First-principles data

r²SCAN+U predicts that layered lithium cobalt dioxide has a highest Γ-point phonon frequency including LO-TO splitting of 712 cm^-1.
vdW-DF-cx predicts that 9R-barium ruthenium trioxide (remark: the same as without the splitting, since it is a metal in vdW-DF-cx) has a highest Γ-point phonon frequency including LO-TO splitting of 670 cm^-1.
PBEsol+U, on the crystal relaxed again in that predicts that inverse spinel diiron nickel tetraoxide (space group Imma, No. 74) has a highest Γ-point phonon frequency including LO-TO splitting of 680 cm^-1.
r²SCAN, harmonic gives wurtzite zinc monoxide a highest Γ-point phonon frequency including LO-TO splitting of 567 cm^-1. In the lab, it shows a zone-centre LO phonon of 574 cm⁻¹ (wurtzite, A1 (E parallel to c)).
LAK gives hexagonal close-packed elemental magnesium (remark: the same as without the splitting, since it has no polar mode) a highest Γ-point phonon frequency including LO-TO splitting of 261 cm^-1.
optB88-vdW gives tungsten(IV) telluride (space group Pmn2_1, No. 31) (remark: the same as without the splitting, since it is a metal in optB88-vdW) a highest Γ-point phonon frequency including LO-TO splitting of 227 cm^-1.
r2SCAN meta-GGA predicts that α-KHF2 (space group I4/mcm) has a highest Γ-point phonon frequency including LO-TO splitting of 1785 cm^-1.
PBEsol, harmonic, on the crystal relaxed again in that gives S3SnZr (space group Pnma, No. 62) a highest Γ-point phonon frequency including LO-TO splitting of 331 cm^-1.
PBE+U predicts that chromium sesquioxide (space group R-3c, No. 167) has a highest Γ-point phonon frequency including LO-TO splitting of 688 cm^-1.
HSE06 hybrid DFT gives perovskite potassium metatantalate a highest Γ-point phonon frequency including LO-TO splitting of 806 cm^-1.
DFT-LDA predicts that B2 caesium bromide has a highest Γ-point phonon frequency including LO-TO splitting of 118 cm^-1 and an ω_LO(Γ) of 118 cm^-1. When CsBr (Pm-3m) is measured, the zone-centre LO phonon is 112 cm⁻¹ (infrared reflectivity oscillator fit).
PBE+D3 gives Li2GeO3 (space group Cmc21) a highest Γ-point phonon frequency including LO-TO splitting of 871 cm^-1.
DFT (PBEsol) predicts that rutile MgF2 (space group P42/mnm) has a highest Γ-point phonon frequency including LO-TO splitting of 605 cm^-1.
DFT (PBE) gives vanadium aluminium carbide MAX phase (remark: the same as without the splitting, since it is a metal in PBE) a highest Γ-point phonon frequency including LO-TO splitting of 696 cm^-1.
revPBE predicts that w-aluminium nitride has a highest Γ-point phonon frequency including LO-TO splitting of 872 cm^-1. When AlN (P63mc) is measured, the zone-centre LO phonon is 917 cm⁻¹ (wurtzite, E1, low temperature, first-order Raman scattering).
r²SCAN+D3 predicts that dodecacalcium hepta-aluminate (space group I-4, No. 82) has a highest Γ-point phonon frequency including LO-TO splitting of 943 cm^-1.
DFT (PBEsol) gives bismuth tellurium iodide (space group P3m1, No. 156) a highest Γ-point phonon frequency including LO-TO splitting of 152 cm^-1.
BLYP gives orthorhombic yttrium barium cuprate (remark: the same as without the splitting, since it is a metal in BLYP) a highest Γ-point phonon frequency including LO-TO splitting of 528 cm^-1.
r²SCAN+D3 predicts that zinc-blende GaP (space group F-43m) has a highest Γ-point phonon frequency including LO-TO splitting of 402 cm^-1 and an ω_LO(Γ) of 402 cm^-1. Experimentally, it has a zone-centre LO phonon of 401.9 cm⁻¹ (zincblende, 300 K, infrared reflection or Raman).
DFT-LDA gives AlB2-type magnesium diboride (space group P6/mmm, No. 191) (remark: the same as without the splitting, since it is a metal in LDA) a highest Γ-point phonon frequency including LO-TO splitting of 708 cm^-1.
r2SCAN meta-GGA predicts that orthorhombic gadolinium ferrite (remark: with HSE06's ε∞) has a highest Γ-point phonon frequency including LO-TO splitting of 666 cm^-1.
r²SCAN+D4 predicts that 211 MAX phase AlCTa2 (remark: the same as without the splitting, since it is a metal in r²SCAN+D4) has a highest Γ-point phonon frequency including LO-TO splitting of 670 cm^-1.
optB86b-vdW predicts that rocksalt lanthanum monosulphide (remark: the same as without the splitting, since it is a metal in optB86b-vdW) has a highest Γ-point phonon frequency including LO-TO splitting of 265 cm^-1.
DFT (PBE) predicts that rock-salt NaCl (space group Fm-3m) has a highest Γ-point phonon frequency including LO-TO splitting of 246 cm^-1 and an ω_LO(Γ) of 246 cm^-1. Measurements on it find a zone-centre LO phonon of 264 cm⁻¹ (NaCl structure, 80 K, inelastic neutron scattering).
B3LYP gives terbium(III) phosphate (space group I4_1/amd, No. 141) a highest Γ-point phonon frequency including LO-TO splitting of 1174 cm^-1.
vdW-DF-cx predicts that magnetite (Fe3O4) (space group Fd-3m) (remark: the same as without the splitting, since it is a metal in vdW-DF-cx) has a highest Γ-point phonon frequency including LO-TO splitting of 624 cm^-1.
HSE06 hybrid DFT predicts that tetragonal neodymium orthovanadate has a highest Γ-point phonon frequency including LO-TO splitting of 977 cm^-1.
r²SCAN0 predicts that rock-salt TiN (space group Fm-3m) (remark: the same as without the splitting, since it is a metal in r²SCAN0) has a highest Γ-point phonon frequency including LO-TO splitting of 554 cm^-1.
HSEsol predicts that wulfenite (lead molybdenum oxide) (space group I4_1/a, No. 88) has a highest Γ-point phonon frequency including LO-TO splitting of 931 cm^-1.
RPBE gives 1T-zirconium disulphide (remark: it relaxed far from the starting structure) a highest Γ-point phonon frequency including LO-TO splitting of 327 cm^-1.
HSEsol gives tellurobismuthite (dibismuth tritelluride) a highest Γ-point phonon frequency including LO-TO splitting of 149 cm^-1.
HSE06+D3 gives rocksalt ytterbium(II) sulfide a highest Γ-point phonon frequency including LO-TO splitting of 280 cm^-1 and an ω_LO(Γ) of 280 cm^-1. Measurements on it find a zone-centre LO phonon of 272 cm⁻¹ (300 K).